Simulation summary

1. Pb2InPaS6 in P21/c: GGA-PBEsol calculated minimum direct band gap 1.48 eV
2. BaPTe3 in P21/c, no. 14: HSE calculated minimum direct band gap 1.97 eV